{"formula": "NaNiTi2F11", "sg": "C2/m, No. 12", "xc": "PBE+U", "computed gap between filled and empty bands at the mesh's k-points, which can be wider than the band gap (0 if under 0.1 eV) [eV]": 3.73}
{"formula": "Dy2PrFe3Ga", "sg": "Cmcm, No. 63", "xc": "PBE", "remark": "4f levels left out", "computed gap between filled and empty bands at the mesh's k-points, which can be wider than the band gap (0 if under 0.1 eV) [eV]": 0.00}
{"formula": "Ni2Mn3GaO8", "sg": "P2/c, No. 13", "xc": "PBE+U", "computed gap between filled and empty bands at the mesh's k-points, which can be wider than the band gap (0 if under 0.1 eV) [eV]": 0.51}
{"formula": "Ti3V3Ge5", "sg": "C2/m", "xc": "PBE", "computed gap between filled and empty bands at the mesh's k-points, which can be wider than the band gap (0 if under 0.1 eV) [eV]": 0.00}
{"formula": "Hf3CrMn2Si6", "sg": "Immm, No. 71", "xc": "PBE", "computed gap between filled and empty bands at the mesh's k-points, which can be wider than the band gap (0 if under 0.1 eV) [eV]": 0.00}
{"formula": "Eu3Fe4Ge4", "sg": "Immm, No. 71", "xc": "PBE+U", "computed gap between filled and empty bands at the mesh's k-points, which can be wider than the band gap (0 if under 0.1 eV) [eV]": 0.00}
{"formula": "Sc2CoSi2", "sg": "C2/m, No. 12", "xc": "PBE", "computed gap between filled and empty bands at the mesh's k-points, which can be wider than the band gap (0 if under 0.1 eV) [eV]": 0.00}
{"formula": "Sn2NiF6", "sg": "Cmce, No. 64", "xc": "r2SCAN", "computed gap between filled and empty bands at the mesh's k-points, which can be wider than the band gap (0 if under 0.1 eV) [eV]": 1.25}